Calculated properties

1. hcp Fe (space group P6₃/mmc, no. 194): EAM (force field) B0 102 GPa; vs experimental value: Fe (Im-3m): bulk modulus = 168.3 GPa (300 K)
2. zirconium tin sulfide (ZrSn₂S₆) (space group P-3m1, no. 164): rev-vdW-DF2 lattice parameter a 3.676 Å, unit-cell parameter c 17.57 Å, D_calc 4.207 g cm⁻³, ⟨dNN⟩ 2.585 Å
3. Co₂OS (space group R-3m, no. 166), spins alternating (0001) planes: PBEsol mean atomic volume 10.3 Å3/atom
4. TiWO5 (space group Pmn21), +0.5% biaxial strain in the (001) plane: PBE lattice parameter a 3.821 Å, lattice parameter b 3.959 Å, unit-cell parameter c 12.60 Å, D_calc 5.430 g cm⁻³, ⟨dNN⟩ 1.805 Å, distance from tungsten to the closest atom in its first coordination shell 1.755 Å